- SrGa2 (P6/mmm): PET-MAD-S 1.6 (machine-learned potential) (remark: without LO-TO splitting) maximum zone-center phonon frequency (no LO-TO splitting) 223 cm-1
- AuFeMn$_2$O$_6$ (R3): GGA-PBEsol DOS within ~0.2 eV of E$_F$ 0.342 states/eV per atom, electron spin polarization in an energy window around E$_F$ 99.90 %, max. atomic spin moment m$_s$ 3.361 μB
- Ga$_2$AlAsSb$_2$ (P3m1): LDA (remark: without LO-TO splitting) maximum zone-center phonon frequency (no LO-TO splitting) 361 cm-1
- Al$_6$N$_5$P (P3m1), +2% isotropic strain within the (0001) plane: GGA-PBEsol lattice parameter a 3.268 Å, unit cell dimension c 15.63 Å, calculated density 3.020 g cm⁻³, mean nearest-neighbour distance 1.936 Å, min. Al–1NN distance 1.904 Å, longest Al bond length in the first coordination shell 1.956 Å